1. an O vacancy with added F near the interface of amorphous HfO2 on amorphous Al2O3, 5.0 Å into the amorphous Al2O3 from interface 1: r2SCAN (remark: one site in one model; includes a wider rearrangement of the stack; a lower state of another sort isn't counted; an unsure charge correction; a lower structure may be missing; not checked against measurements) binding energy (positive if bound) relative to interstitial F 5.5 Å into the amorphous Al<sub>2</sub>O<sub>3</sub>, Fermi level at the VBM of amorphous HfO<sub>2</sub> 2.37 eV, energy to release F to an interstitial site 5.5 Å into amorphous Al<sub>2</sub>O<sub>3</sub>, Fermi level at mid-gap of amorphous HfO<sub>2</sub> 2.37 eV